Simulation summary

ordered In0.5Al0.5P0.5As0.5 in Pmm2 by BLYP -> calculated band-gap energy 0.60 eV
layered LiMoO2 in R-3m by DFT-LDA -> electronic DOS in a window of about ±0.2 eV centered on the Fermi energy 0.251 states/eV per atom, average vF 6.604 10⁵ m/s
ordered InP0.25As0.25Sb0.5 in Pmm2 by PET-OMat-S (machine-learned potential) -> compression modulus 43 GPa
potassium bismuth hafnium oxide KBiHf2O6 in P4/mmm by DFT (PBEsol) -> conduction-band effective mass 0.44 mₑ
ordered BaZr0.5Ti0.5O3 in Pmm2, +3% biaxial strain in the (001) plane by DFT-LDA -> mean atomic volume 14.0 Å3/atom
barium cobalt silicide BaCo2Si2 in P21/c by DFT (PBE) -> formation energy from the elements -0.47 eV/atom
TiPtSi2 in Pmmm, -3.6% uniaxial strain along [010] by DFT (PBEsol) -> unit-cell edge length a 3.517 angstrom, unit-cell edge length b 3.706 angstrom, unit-cell parameter c 4.287 angstrom, calculated density 8.890 g/cm3, avg. NN distance rNN 2.555 angstrom, minimum first-shell coordination distance d_min of Si 2.555 angstrom
Tl4Ga4S3Se5 in P3m1, -2% biaxial strain in the (0001) plane by r²SCAN+D3(BJ) -> calculated smallest valence-to-conduction band gap at the same k-point 0.705 eV